the gas-phase dissociative electron attachment e⁻ + InCl(NH2)2 → InCl(NH2)⁻ + NH2; PBE0-D3(BJ)//ωB97X-D3(BJ) (remark: not checked against measurements); 0 K thermochemical threshold energy: 0.39 eV
H-covered Si(001)-2×1, reaction Si3H8(g) + H* → Si2H5* + SiH4(g) (exchange with a surface group; the molecule's Si atom gives one of its own H atoms to the leaving group, and takes the surface's) at a surface Si atom, cell cross-section 2.36 nm² parallel to the surface; ωB97M-V//r2SCAN+rVV10 (remark: not checked against measurements); barrier height referenced to the adsorbed state: 1.65 eV; ETS − E(separated reactants): 1.05 eV; reverse barrier from the adsorbed products: 1.74 eV; Ea,overall incl. desorption (largest energy increase from any state to a later one): 1.65 eV
Ru in Fm3̄m, No. 225, Al_Ru at the (111) intrinsic stacking fault; r2SCAN (VASP); relaxation volume at a bulk-like site far from the fault plane: 1.1 Å3
gas-phase dissociative ionization e⁻ + SbH2(iPr) → SbH(iPr)⁺ (rearranged) + H + 2 e⁻; CCSD(T)//ωB97X-D3(BJ) (remark: not checked against measurements); 0 K thermochemical threshold energy: 10.43 eV